According to LAK + Boltzmann transport with a constant mean free path, Y4PtGa12 (space group Im-3m, #229) (r2SCAN structure) (remark: the same calculation in r2SCAN missed its lab check) has an ordinary weak-field Hall coefficient at 295 K (negative if electron-like) of 3.16 ×10⁻¹⁰ m³/C.